{"formula": "α-cristobalite SiO2(101) with 4.9 single silanols per nm²", "case": "C atom (in C3H10HfNO2; bonded to 3 H and N) of the adsorbed product of the step O-Hf(NEtMe)2(OH)* + H2O → O-Hf(NEtMe)(OH)2* + HNEtMe (earlier: Hf(NEtMe)4 binds at O-H and loses NEtMe as HNEtMe, then H2O replaces the grafted group's NEtMe with OH, releasing HNEtMe), coverage 0.61 per nm²", "xc": "PBEsol ΔSCF on r2SCAN+rVV10 geometries", "remark": "not checked against measurements; the product may have lower forms", "core-level C 1s binding-energy shift (relative to C bonded to 3 H and N in gaseous Hf(NEtMe)4, a mean over 4 such atoms) [eV]": 0.46}
{"formula": "pristine monoclinic HfO₂(1̄11)", "case": "C atom (bonded to 3 H and Si; one of 3 alike) of intact adsorbed SiMe3(NMe2), adsorbate coverage of 0.76 per nm²", "xc": "PBEsol ΔSCF on r2SCAN+rVV10 geometries", "remark": "not checked against measurements", "core-level C 1s binding-energy shift (relative to C bonded to 3 H and Si in gaseous SiMe3(NMe2)) [eV]": 0.20}
{"formula": "amorphous Si2N2O with 1.7 NH2, 3.4 OH and 3.4 NH per nm²", "case": "C atom (in C2HF3O2; bonded to 2 O and C, and to N of the surface) of reacted CF3COOH (inserted into a surface Si-N bond), coverage 0.85 per nm²", "xc": "HSE06 ΔSCF on r2SCAN+rVV10 geometries", "remark": "not checked against measurements; one small patch, and a learned potential made the glass; the surface is metastable, as it has a lower form; other products may be lower", "core-level C 1s binding-energy shift (relative to C bonded to 2 O and C in gaseous CF3COOH) [eV]": -1.67}
{"formula": "(0001)-oriented α-Al₂O₃ with its surface hydroxylated to 15.3 bridging OH per nm²", "case": "C atom (in C3NiO3; bonded to O and Ni; one of 3 alike) of the adsorbed product of the step Ni(CO)4 → Ni(CO)3* + CO, adsorbate coverage of 0.73 per nm²", "xc": "r2SCAN ΔSCF on r2SCAN+rVV10 geometries", "remark": "not checked against measurements; the product may have lower forms; less sure, as electrons probably drifted into a level that the hole pulls down", "core-level C 1s binding-energy shift (relative to C bonded to O and Ni in gaseous Ni(CO)4) [eV]": -2.21, "final-state (screening) part of the C 1s shift (relative to C bonded to O and Ni in gaseous Ni(CO)4) [eV]": -1.03}
{"formula": "bare W(110) surface", "case": "C atom (bonded to H and 2 C, and to W of the surface; C-C 1.48 to 1.49 Å, C-surface W 2.22 Å) of intact adsorbed Mo(C6H6)2, adsorbate coverage of 0.88 per nm²", "xc": "r2SCAN ΔSCF on r2SCAN+rVV10 geometries", "remark": "not checked against measurements; partly dissociated, with a bond stretched by over 18%", "core-level C 1s binding-energy shift (relative to C bonded to H, 2 C and Mo in gaseous Mo(C6H6)2, after adding the adsorbate-free surface's work function) [eV]": -1.43, "initial-state part of the C 1s shift (relative to C bonded to H, 2 C and Mo in gaseous Mo(C6H6)2, after adding the adsorbate-free surface's work function) [eV]": 0.94, "final-state (screening) part of the C 1s shift (relative to C bonded to H, 2 C and Mo in gaseous Mo(C6H6)2, after adding the adsorbate-free surface's work function) [eV]": -2.37}
{"formula": "hydroxylated hexagonal La₂O₃(0001) surface at a coverage of 10.0 OH nm⁻²", "case": "C atom (in C8H20N2OTa; bonded to N and 3 C) of the adsorbed product of the step O-Ta(NtBu)(NEt2)2* + H2O → O-Ta(NtBu)(NEt2)(OH)* + HNEt2 (earlier: Ta(NtBu)(NEt2)3 binds at O-H and loses NEt2 as HNEt2), adsorbate coverage of 0.83 per nm²", "xc": "HSE06 ΔSCF on r2SCAN+rVV10 geometries", "remark": "not checked against measurements; one of several forms of this termination; the surface is metastable, as it has a lower form; the product may have lower forms; a little less sure, as it converged slowly", "core-level C 1s binding-energy shift (relative to C bonded to N and 3 C in gaseous Ta(NtBu)(NEt2)3) [eV]": -1.32}
{"formula": "bare Mo(110) surface", "case": "C atom (bonded to H and 2 C, and to Mo of the surface) of intact adsorbed HfCp(NMe2)3, adsorbate coverage of 0.89 per nm²", "xc": "RPBE ΔSCF on r2SCAN+rVV10 geometries", "remark": "not checked against measurements; partly dissociated, with a bond stretched by over 18%", "core-level C 1s binding-energy shift (relative to C bonded to H, 2 C and Hf in gaseous HfCp(NMe2)3, after adding the adsorbate-free surface's work function) [eV]": -1.19}
{"formula": "clean (101)-oriented anatase-type TiO₂ surface", "case": "C atom (bonded to 3 H and N; one of 2 alike) of intact adsorbed HNMe2, adsorbate coverage of 0.86 per nm²", "xc": "PBEsol ΔSCF on r2SCAN+rVV10 geometries", "remark": "not checked against measurements", "core-level C 1s binding-energy shift (relative to C bonded to 3 H and N in gaseous HNMe2) [eV]": -0.12}
{"formula": "nitrided 4H-SiC(112̄0)/SiO₂ stack", "case": "C atom (bonded to 4 Si at 1.86 to 1.89 Å; 2.2 Å from the defect's centre; 6.8 Å into the 4H-SiC from the interface) at interstitial H (charge -1; 6.8 Å into the 4H-SiC from the interface) in a stack", "xc": "PBEsol ΔSCF on HSE06 geometries", "remark": "atoms' shifts narrowly missed their lab check; one small model of the interface", "core-level C 1s binding-energy shift (relative to the same atom without the defect) [eV]": -0.59, "initial-state part of the C 1s shift (relative to the same atom without the defect) [eV]": -0.57, "final-state (screening) part of the C 1s shift (relative to the same atom without the defect) [eV]": -0.02}
{"formula": "bare Ta(110) surface", "case": "C atom (bonded to O and 2 C, and to 2 Ta of the surface) of intact adsorbed acetylacetone (enol), adsorbate coverage of 0.81 per nm²", "xc": "r2SCAN ΔSCF on r2SCAN+rVV10 geometries", "remark": "not checked against measurements", "core-level C 1s binding-energy shift (relative to C bonded to O and 2 C in gaseous Hacac, 1.25, 1.43 and 1.50 Å from its heavy neighbours, after adding the adsorbate-free surface's work function) [eV]": -2.23, "initial-state part of the C 1s shift (relative to C bonded to O and 2 C in gaseous Hacac, 1.25, 1.43 and 1.50 Å from its heavy neighbours, after adding the adsorbate-free surface's work function) [eV]": 0.93, "final-state (screening) part of the C 1s shift (relative to C bonded to O and 2 C in gaseous Hacac, 1.25, 1.43 and 1.50 Å from its heavy neighbours, after adding the adsorbate-free surface's work function) [eV]": -3.16}
{"formula": "bare monoclinic ZrO2(001)", "case": "C atom (in C5H7O2; bonded to O and 2 C; one of 2 alike) of reacted acetylacetone (enol) (split into C5H7O2 (on Zr) and H (on O)), coverage 0.93 per nm²", "xc": "PBEsol ΔSCF on r2SCAN+rVV10 geometries", "remark": "not checked against measurements; the surface is metastable, as it has a lower form; other products may be lower; less sure, as electrons probably drifted into a level that the hole pulls down", "core-level C 1s binding-energy shift (relative to C bonded to O and 2 C in gaseous Hacac, C-O 1.25 Å, C-C 1.43 to 1.50 Å) [eV]": 0.00}
{"formula": "bare TiN(100)", "case": "C atom (bonded to 3 H and O; one of 3 alike) of intact adsorbed Si(nPr)(OMe)3, coverage 0.56 per nm²", "xc": "RPBE ΔSCF on r2SCAN+rVV10 geometries", "remark": "not checked against measurements; the hole is probably overscreened in this small cell", "core-level C 1s binding-energy shift (relative to C bonded to 3 H and O in gaseous Si(nPr)(OMe)3, a mean over 3 such atoms, after adding the adsorbate-free surface's work function) [eV]": -2.02}